With r2SCAN, we obtain for an O atom (bonded to 3 In and 1 Ga; to 2 In and 1 Ga without the defect; 2.76 Å from the defect) at an O vacancy holding two H (charge 0; as two H on metals; the missing O was bonded to 2 In, 1 Ga and 1 Zn; nearest metals Ga at 1.8 Å, In at 2.2 Å, In at 2.3 Å, Zn at 2.3 Å and In at 3.6 Å) in amorphous InGaZnO₄ cooled from the melt at 270 K/ps (remark: such values missed their lab check; a learned potential made the glass) an electric quadrupole coupling constant C_Q of the O-17 nucleus of 2.65 MHz and an asymmetry parameter of the nuclear quadrupole interaction of 0.74.